First-principles data

a-HfO2 with a surface OH coverage of 6.7 per nm², reaction O-H* + SiH3Cl → O-SiH3* + HCl, 1.19 nm² cell, gas at 10 Pa by transition-state theory on optB88-vdW//r2SCAN+rVV10 (remark: not checked against measurements; one patch of a glass that a learned potential made; other bonds change too) => Arrhenius activation energy of desorption of the gaseous product (250 °C) 0.30 eV, log10 of the rate constant of desorption of the gaseous product in s⁻¹ (250 °C) 12.3
bare (100) face of TiN, reaction Mo(CO)6 → Mo(CO)5* + CO* at a full inhibitor layer of butanoic acid (bound by nPrCOOH → C4H7O2* + ½ H2; 5.6 per nm²), less one molecule per cell,, 1.78 nm² cell, gas at 10 Pa by transition-state theory on rev-vdW-DF2//r2SCAN+rVV10 (remark: not checked against measurements; a product has no bond to the surface, and might desorb; from a constrained structure, not a true saddle; the product can fall back, so it assumes a further step that takes 1 s; with estimated vibrations) => log10 of the net rate per site in s⁻¹, ignoring competing reactions (150 °C) -26.9, log10 of the net rate per site in s⁻¹, ignoring competing reactions (250 °C) -24.8, log10 of the net rate per site in s⁻¹, ignoring competing reactions (350 °C) -23.4
disordered RuO2/Ru(0001) with 3.8 OH nm⁻², a stand-in for ruthenium's native oxide, reaction Ru(EtCp)2 → C14H17Ru* + H* (by C-H scission, on the surface's metal atoms; Ru(EtCp)2 = bis(ethylcyclopentadienyl)ruthenium) at a full inhibitor layer of aniline (bound by aniline + OH* → C6H6N* + H2O; 3.8 per nm²), less one molecule per cell,, 1.57 nm² cell, gas at 10 Pa by transition-state theory on r2SCAN+rVV10 (remark: not checked against measurements; its electronic state is in doubt; one patch of a glass that a learned potential made; other bonds change too; the inhibitors move aside, over an unknown barrier; the product can fall back, so it assumes a further step that takes 1 s; with estimated vibrations) => log10 of the net rate per site in s⁻¹, ignoring competing reactions (150 °C) -7.2, log10 of the net rate per site in s⁻¹, ignoring competing reactions (250 °C) -8.5, log10 of the net rate per site in s⁻¹, ignoring competing reactions (350 °C) -9.4
bare (110) face of molybdenum, reaction MoO2Cl2 → MoO2Cl* + Cl* at a full inhibitor layer of pinacolborane (bound by HBpin → BC6H12O2* + ½ H2; 2.6 per nm²), 1.54 nm² cell by r2SCAN+rVV10 (remark: not checked against measurements; the top may be a constrained point on the way into the layer) => transition-state energy (relative to the separated reactants) 0.06 eV
bare (111) face of copper, reaction [C4H9S]* + Ru(EtCp)(NC4H4) → EtCp* + [C4H9S]Ru(NC4H4) (Ru(EtCp)(NC4H4) = (ethylcyclopentadienyl)(pyrrolyl)ruthenium) at a full inhibitor layer of butanethiol (bound by BuSH → C4H9S* + ½ H2; 6.1 per nm²), less one molecule per cell,, 1.48 nm² cell by r2SCAN+rVV10 (remark: an inhibitor lifts off the surface, over an unknown barrier; an unconfirmed saddle; includes a rearrangement of the surface) => reacting Ru-S distance at the transition state 2.41 Å, reacting Ru-C distance at the transition state (shortest of 5) 2.23 Å, reacting Ru-C distance at the transition state (longest of 5) 2.79 Å, reacting C-Cu distance at the transition state 2.72 Å
amorphous SiO2 with 4.1 OH per nm², reaction O-H* + AlHMe2 → O-AlHMe* + CH4 (AlHMe2 = hydridodimethylaluminium) at a full inhibitor layer of (dimethylamino)trimethylsilane (bound by SiMe3(NMe2) + H* → SiC3H9* + C2H7N; 2.8 per nm²), 1.45 nm² cell by ωB97M-V//r2SCAN+rVV10 (remark: not checked against measurements; one patch of a glass that a learned potential made; the slab has a lower form) => transition-state energy (relative to the separated reactants) 0.07 eV, activation barrier (from the adsorbed state) 1.00 eV, shift of the transition-state energy by the inhibitor (inhibited less uninhibited surface, each at its best site) 0.81 eV, reaction energy (from the separated reactants to the adsorbed products) -2.07 eV, reaction energy (from the separated reactants to the separated products) -2.12 eV
a-Ta2O5 with a surface OH coverage of 4.7 per nm², reaction Mo(MeCp)(CO)2(NO) → Mo(MeCp)(CO)(NO)* + CO (Mo(MeCp)(CO)2(NO) = dicarbonyl(methylcyclopentadienyl)(nitrosyl)molybdenum), 1.27 nm² cell by r2SCAN+rVV10 (remark: one patch of a glass that a learned potential made; other bonds change too; the slab has a lower form) => Mo-O distance at the transition state (a bond that the reaction forms) 2.14 Å, Mo-C distance at the transition state (a bond that the reaction breaks) 2.62 Å, lower bound on the transition state's imaginary frequency 195 cm-1
wurtzite-phase ZnO(0001) hydroxylated to a coverage of 5.6 bridge-bonded OH per nm², reaction O-H* + Ru(EtCp)2 → O-Ru(EtCp)* + EtCpH (Ru(EtCp)2 = bis(ethylcyclopentadienyl)ruthenium) at a full inhibitor layer of butanethiol (bound by BuSH + OH* → C4H9S* + H2O; 5.5 per nm²), less one molecule per cell,, 1.44 nm² cell, gas at 10 Pa by transition-state theory on HSE06-D3(BJ)//r2SCAN+rVV10 (remark: not checked against measurements; from a constrained structure, not a true saddle; the polar slab has an unscreened field; with estimated vibrations) => Arrhenius activation energy of the reaction from the adsorbed state (250 °C) 4.72 eV, log10 of the rate constant of the reaction from the adsorbed state in s⁻¹ (250 °C) -32.6, log10 of the reaction probability per collision (250 °C) -46.5
bare (110) face of tungsten, reaction [C4H9S]* + WF6 → F* + [C4H9S]WF5* at a full inhibitor layer of butanethiol (bound by BuSH → C4H9S* + ½ H2; 6.1 per nm²), 1.48 nm² cell, gas at 10 Pa by transition-state theory on rev-vdW-DF2//r2SCAN+rVV10 (remark: not checked against measurements; a higher saddle may lie on the way; an inhibitor lifts off the surface, over an unknown barrier; from a constrained structure, not a true saddle; includes a rearrangement of the surface; the adsorbed precursor is ionized, so this holds only at about one per cell; the top may be a constrained point on the way into the layer; with estimated vibrations) => Arrhenius activation energy of the reaction from the adsorbed state (400 °C) 2.08 eV, log10 of the rate constant of the reaction from the adsorbed state in s⁻¹ (400 °C) -4.5, log10 of the forward rate per site in s⁻¹, ignoring the reverse reaction (400 °C) -11.2
NH2/H-terminated Si(100)-(2×1) (one of each per dimer, all NH2 on the same side of the dimer row), (cyclopentadienyl)tris(dimethylamido)hafnium adsorbed, 1.18 nm² cell by transition-state theory on r2SCAN+rVV10 (remark: not checked against measurements) => Arrhenius activation energy of molecular desorption (250 °C) 0.66 eV, log10 of the prefactor of molecular desorption in s⁻¹ (250 °C) 19.3, log10 of the rate constant of molecular desorption in s⁻¹ (150 °C) 11.4, log10 of the rate constant of molecular desorption in s⁻¹ (250 °C) 13.0
amorphous WO3 with 4.1 OH per nm² (a model of tungsten's native oxide), carrying the product of O-H* + Ru(EtCp)(NC4H4) → O-Ru(EtCp)* + pyrrole, reaction Ru(EtCp)* + H2 → RuH* + EtCpH, 1.46 nm² cell, gas at 10 Pa by transition-state theory on r2SCAN+rVV10 (remark: not checked against measurements; a lower path may exist; includes a rearrangement of the surface; one patch of a glass that a learned potential made; the reference surface relaxed to a lower form; with estimated vibrations) => Arrhenius activation energy of the reaction from the adsorbed state (250 °C) 1.43 eV, log10 of the prefactor of the reaction from the adsorbed state in s⁻¹ (250 °C) 13.0, log10 of the rate constant of the reaction from the adsorbed state in s⁻¹ (250 °C) -0.7, log10 of the forward rate per site in s⁻¹, ignoring the reverse reaction (250 °C) -7.2
amorphous Al2O3 with 7.2 OH per nm², bis(tert-butylimido)bis(dimethylamido)molybdenum adsorbed on a full inhibitor layer of acetic acid (bound by AcOH + OH* → C2H3O2* + H2O; 5.4 per nm²), less one molecule per cell,, 1.11 nm² cell by ωB97M-V//r2SCAN+rVV10 (remark: not checked against measurements; crowded by its periodic images; one patch of a glass that a learned potential made; the reference layer relaxed to a lower form; the slab has a lower form) => molecular adsorption energy (negative if bound) -1.31 eV